DFT results

Q: What does r2SCAN+rVV10 give for CuGa₃(NO₂)₄(NO₃)₁₆ (C2, monoclinic) (remark: the magnetic order is undecided)?
A: The net magnetization is 0.0 μB/atom.

Q: What does r2SCAN meta-GGA give for orthorhombic SrSnO3 (Pnma)?
A: The modulus of rigidity (G) is 86 GPa and the Young's modulus E is 218 GPa.

Task: estimate the DD-RSH-CAM, as a correction to r2SCAN+rVV10 result for the (110) surface of Tl2CdGeTe4 (I-42m) (remark: about 1.2 eV more on a face of like energy).
Answer: ionization energy (IE) calculated with the DD-RSH-CAM hybrid functional 3.89 eV and DD-RSH-CAM electron affinity 3.62 eV

Task: estimate the r2SCAN meta-GGA result for NASICON-type RbZr₂(AsO₄)₃.
Answer: hole polaron level depth (ε_pol − E_VBM) 2.54 eV and EST (hole) 0.888 eV

Task: estimate the HSE06 hybrid DFT result for tripotassium orthovanadate (I4̄2m, tetragonal).
Answer: calculated Eg 5.1 eV

Task: estimate the r2SCAN meta-GGA result for MgPd₁₄Pt (P4/mmm, tetragonal).
Answer: E_f -0.1 eV/atom

Q: What does r2SCAN+rVV10 give for Hg₂MnBr₆ (P3̄1m, trigonal)?
A: The D_calc is 6.06 g cm⁻³, the formation energy with respect to competing phases is 19 meV/atom and the cohesive energy is 2.29 eV/atom.

Q: What does r2SCAN+U+rVV10 give for ZnMnGeO4 (P4322)?
A: The volume per atom is 11 Å^3/atom.

Q: What does r2SCAN+rVV10 give for the (111) surface of La3ZrO (Pm-3m)?
A: The γ_surf is 1.2 J/m².

Q: What does r2SCAN meta-GGA give for Mg2NbN3 (C2/c)?
A: The volume per atom is 10 Å^3/atom.

Task: estimate the r2SCAN meta-GGA result for CeNiC2 (Amm2).
Answer: calculated Eg 0.0 eV

Q: What does r2SCAN meta-GGA give for the Sc₅Cu₂(110) surface (I4/mmm, tetragonal)?
A: The workfunction is 3.3 eV.

Task: estimate the r2SCAN+U result for ordered NiSn₀.₉₃₇₅Si₀.₀₆₂₅O₃ (R3, rhombohedral).
Answer: bulk modulus K 184 GPa

Task: estimate the LDA+U, by the generalised Bloch theorem result for K2V3O8 (P4bm).
Answer: E(lowest collinear) − E(spin spiral) via the generalized Bloch theorem 0.0 meV per magnetic atom

Q: What does HSE06 hybrid DFT give for ZnIn₂SnP₄ (I4̄, tetragonal)?
A: The calculated minimum direct band gap is 1.46 eV.

Q: What does the study of adsorption in HSE06+D4 (starting from r2SCAN's structures) give for the K₂AuHg(101̄) surface (P2₁/m, monoclinic)?
A: The hydrogen adsorption energy E_ads at the HSE06-D4 level is 0.13 eV.